First-principles data

Crystal & Space group & System & Method & Remark & Result \\
\hline
(0 1 0) SrSnS$_3$ surface & Pnma, orthorhombic & 3.9 Å film & r2SCAN meta-GGA & - & VBM depth below vacuum 6.8 eV \\
GaS & R-3m, rhombohedral & ultrathin sheet, 2 layers & PBE+D3(BJ) & - & CBM depth below vacuum 4.0 eV \\
tungstenite (WS$_2$) & P6$_3$/mmc, hexagonal & neutral antisite sulfur on the tungsten sublattice, 24-atom cell, W-rich & vdW-DF-cx & doubtful: it includes the strain energy of another functional's geometry & formation energy E$_f$ 7.2 eV \\
(11-20) ordered Ga$_{0.5}$Al$_{0.5}$N surface & R-3m, rhombohedral & 8.9 Å film & DFT (PBE) & - & calculated minimum direct energy gap 0.368 eV \\